According to r²SCAN, Er3FeGe3 [Cmcm] has a Ge 4p electron count per atom (filled states) of 3.0 and a normalized first moment of the occupied Ge 4p projected density of states about E<sub>F</sub> of -2.93 eV.
According to r²SCAN, Hf2RhIn [P4/mmm] has a Hf 5d electron count per atom (filled states) of 3.0, a normalized first moment of the occupied Hf 5d projected density of states about E<sub>F</sub> of -2.32 eV, a Rh 4d electron count per atom (filled states) of 8.2, a normalized first moment of the occupied Rh 4d projected density of states about E<sub>F</sub> of -3.26 eV, an In 5s electron count per atom (filled states) of 1.0 and a normalized first moment of the occupied In 5s projected density of states about E<sub>F</sub> of -6.21 eV.
At the r²SCAN level, In<sub>3</sub>Pt<sub>2</sub>Y [P6/mmm] shows an Y 4d electron count per atom (filled states) of 1.9, a normalized first moment of the occupied Y 4d projected density of states about E<sub>F</sub> of -2.14 eV, a Pt 5d electron count per atom (filled states) of 9.1, a normalized first moment of the occupied Pt 5d projected density of states about E<sub>F</sub> of -3.33 eV, an In 5s electron count per atom (filled states) of 1.0 and a normalized first moment of the occupied In 5s projected density of states about E<sub>F</sub> of -6.79 eV.
According to r²SCAN, Co<sub>12</sub>Sc<sub>2</sub>P<sub>7</sub> [P-6] has a Sc 3d electron count per atom (filled states) of 2.0, a normalized first moment of the occupied Sc 3d projected density of states about E<sub>F</sub> of -2.96 eV, a Co 3d electron count per atom (filled states) of 7.9, a normalized first moment of the occupied Co 3d projected density of states about E<sub>F</sub> of -2.33 eV, a P 3p electron count per atom (filled states) of 3.8 and a normalized first moment of the occupied P 3p projected density of states about E<sub>F</sub> of -5.63 eV.
According to r²SCAN, GaCuRhTi [F-43m] has a Ti 3d electron count per atom (filled states) of 2.8, a normalized first moment of the occupied Ti 3d projected density of states about E<sub>F</sub> of -2.28 eV, a Rh 4d electron count per atom (filled states) of 8.4, a normalized first moment of the occupied Rh 4d projected density of states about E<sub>F</sub> of -3.04 eV, a Cu 3d electron count per atom (filled states) of 9.7 and a normalized first moment of the occupied Cu 3d projected density of states about E<sub>F</sub> of -3.54 eV.
At the r2SCAN+rVV10 level, C<sub>18</sub>H<sub>17</sub>F<sub>3</sub>N<sub>2</sub> [P-1] shows a F 2p electron count per atom (filled states) of 5.1 and an occupied F 2p band center relative to the valence band maximum of -6.47 eV.
According to r2SCAN+U, Ca3ZnCoO6 [C2/c] has a Zn 3d electron count per atom (filled states) of 9.9, an occupied Zn 3d band center relative to the valence band maximum of -4.68 eV, a Co 3d electron count per atom (filled states) of 6.9, an occupied Co 3d band center relative to the valence band maximum of -3.53 eV, an O 2p electron count per atom (filled states) of 5.2 and an occupied O 2p band center relative to the valence band maximum of -2.20 eV.
According to r2SCAN+U, CrSn<sub>2</sub>V<sub>3</sub>P<sub>6</sub>O<sub>24</sub> [P1] has a V 3d electron count per atom (filled states) of 2.9, an occupied V 3d band center relative to the valence band maximum of -3.72 eV, a P 3p electron count per atom (filled states) of 1.0, an occupied P 3p band center relative to the valence band maximum of -6.80 eV, an O 2p electron count per atom (filled states) of 5.0 and an occupied O 2p band center relative to the valence band maximum of -4.62 eV.